Simulation summary

[r²SCAN] InAs in F-43m, substitutional N on the As sublattice at an anti-phase boundary on (110), after a lateral shift from the ideal structure, charge state 0: Bader charge of N (on the site nearest the fault plane) = -1.36 e, distance from N to its nearest atom (on the site nearest the fault plane) = 1.978 Å, Bader charge of N (far from the fault) = -1.44 e, distance from N to its nearest atom (far from the fault) = 2.247 Å, relaxation volume (far from the fault) = -33.3 Å³